First-principles data

α-cristobalite SiO2(101) with 4.9 single silanols per nm², band of the O-H stretch of OH bonded to Hf and Si (one mode per cell) at the reacting site after the step O-HfCl3* + H2O → O-HfCl2(OH)* + HCl (earlier: HfCl4 binds at O-H and loses Cl as HCl), 1.6 nm² cell by r2SCAN+rVV10 (remark: such values missed their lab check in r2SCAN+rVV10; the product may have lower forms) → harmonic wavenumber 3700 cm-1, anharmonic wavenumber estimated from a Morse potential 3511 cm-1, harmonic wavenumber after deuteration (H → D) 2693 cm-1
(NH2 + H)/Si(100)-(2×1) with one pair on every dimer and all pairs oriented alike along the row, band of the scissor of NH2 bonded to Si (2 modes per cell) at the reacting site after the step N-H* + HfCl4 → N-HfCl3* + HCl, 1.2 nm² cell by r2SCAN+rVV10 (remark: the product may have lower forms) → ω_harm (intensity-weighted mean) 1567 cm-1, harmonic wavenumber after deuteration (H → D) 1161 cm-1